Computed values

* amorphous HfO2 surface with an OH density of 6.7 nm⁻², reaction [C6H6N]* + HfCpCl3 → Cl* + [C6H6N]Hf(C5H5)Cl2 (HfCpCl3 = trichloro(cyclopentadienyl)hafnium) at a full inhibitor layer of aniline (bound by aniline + OH* → C6H6N* + H2O; 4.2 per nm²), 1.19 nm² cell, gas at 10 Pa: transition-state theory on ωB97M-V//r²SCAN+rVV10 (remark: not checked against measurements; one patch of a glass that a learned potential made; with estimated vibrations) Arrhenius activation energy referenced to the adsorbed state at 250 °C 1.12 eV, log10 of the surface reaction rate constant relative to the adsorbed state, k in s⁻¹, T = 250 °C 0.3, decadic logarithm of the reverse reaction rate constant, k in s⁻¹, at 250 °C 0.1, Arrhenius activation energy for product desorption into the gas phase at 250 °C 0.92 eV, log10[k_des(product) (s⁻¹)] at 250 °C 11.2, log10 of the reaction probability at 250 °C -11.9